We ran r2SCAN on the Mo5B3(213) surface (I4/mcm, no. 140) and found that its surface energy per unit area is 3.0 J/m2.
We ran r2SCAN on the zinc-blende BePo(331) surface (remark: may be polar) and found that its surface energy per unit area is 0.5 J/m2.
We ran r2SCAN on the La2Si3O9(11-21) surface (P63/m, no. 176) and found that its surface energy per unit area is 1.0 J/m2.
When the Pa3Au4Zn2(001) surface (C2/m, no. 12) is calculated with r2SCAN+rVV10, the surface energy per unit area is 1.7 J/m2.
We ran r2SCAN on the (101) surface of Sc5SbTe5 (C2/m) and found that its surface energy per unit area is 0.4 J/m2.
When the Bi2GeO5(401) surface (Cmc21, no. 36) is calculated with r2SCAN+rVV10 (remark: may be polar), the surface energy per unit area is 1.1 J/m2.
We ran r2SCAN+rVV10 on the (118) surface of Mg2Zn3SeS4 (I-4m2) and found that its surface energy per unit area is 0.7 J/m2.
We ran r2SCAN on the Sr3CdO4(310) surface (Pm-3m, no. 221) and found that its surface energy per unit area is 0.8 J/m2.
We ran r2SCAN+U on the spinel Ni2GeO4(310) surface and found that its surface energy per unit area is 1.9 J/m2.
We ran r2SCAN on the Pt5Ge(011) surface (C2/m, no. 12) and found that its surface energy per unit area is 1.6 J/m2.
When the Al4C2SeS(0001) surface (P3m1, no. 156) is calculated with r2SCAN, the surface energy per unit area is 0.0 J/m2.
When the Ba4NdIr3O12(110) surface (C2/m, no. 12) is calculated with r2SCAN, the surface energy per unit area is 1.0 J/m2.
When the spinel ZnCo2O4(100) surface (NM calculation) is calculated with r2SCAN, the surface energy per unit area is 2.0 J/m2.
When the TiW3N4(310) surface (Pm-3m, no. 221) is calculated with r2SCAN (remark: perhaps lowered by a distortion), the surface energy per unit area is 0.4 J/m2.
We ran r2SCAN on the Fe4Ge3As(10-1) surface (Pm, no. 6) and found that its surface energy per unit area is 1.4 J/m2.
When the rock-salt MgTe(100) surface is calculated with r2SCAN, the surface energy per unit area is 0.3 J/m2.
When the In3AsSe3(010) surface (Cm, no. 8) is calculated with r2SCAN+rVV10, the surface energy per unit area is 0.6 J/m2.
We ran r2SCAN on the NbIr2(116) surface (I41/amd, no. 141) and found that its surface energy per unit area is 2.5 J/m2.
We ran r2SCAN on the Mg2Sn2As3P(101) surface (C2, no. 5) and found that its surface energy per unit area is 0.7 J/m2.
When the Mg2GeSiN4(210) surface (Pmn21, no. 31) is calculated with r2SCAN, the surface energy per unit area is 1.8 J/m2.
When the (001) surface of Ag2BeSnS4 (I-42m) is calculated with r2SCAN+rVV10, the surface energy per unit area is 0.7 J/m2.
When the Ag2In2TeS3(20-1) surface (C2, no. 5) is calculated with r2SCAN+rVV10, the surface energy per unit area is 0.5 J/m2.
When the HfBi(041) surface (Cmcm, no. 63) is calculated with r2SCAN+rVV10, the surface energy per unit area is 1.0 J/m2.
When the half-Heusler MgNiSb(110) surface (NM calculation) is calculated with r2SCAN, the surface energy per unit area is 1.1 J/m2.
We ran r2SCAN on the ZnAl2GeN4(111) surface (I-42m, no. 121) (remark: may be polar) and found that its surface energy per unit area is 2.7 J/m2.
We ran r2SCAN on the C49 TiSi2(151) surface (Cmcm, no. 63) and found that its surface energy per unit area is 1.8 J/m2.
When the stannite Cu2ZnGeS4(001) surface (I-42m, no. 121) is calculated with r2SCAN, the surface energy per unit area is 0.5 J/m2.
We ran r2SCAN on the Al2SiS(211) surface (I-42d, no. 122) and found that its surface energy per unit area is 0.9 J/m2.
We ran r2SCAN on the (11-20) surface of CaCdSn (P-62m) and found that its surface energy per unit area is 0.8 J/m2.
When the Ti5Sn3O(10-12) surface (P63/mcm, no. 193) is calculated with r2SCAN, the surface energy per unit area is 1.4 J/m2.
When the CuHgInTe3(010) surface (Cm, no. 8) is calculated with r2SCAN+rVV10, the surface energy per unit area is 0.4 J/m2.
We ran r2SCAN on the Tb2V2O7(331) surface (Fd-3m, no. 227) and found that its surface energy per unit area is 1.0 J/m2.